Computed values

According to HSE06 hybrid DFT, K2N3Cl (space group P4/mbm) has a calculated smallest valence-to-conduction band separation at the same k-point of 5.07 eV and a calculated band gap with SOC of 5.07 eV. According to r2SCAN meta-GGA, FeVB (space group Cmcm) has a V atomic magnetic moment μ(V) of -0.40 μ_B and a Fe atomic magnetic moment μ(Fe) of 2.56 μ_B.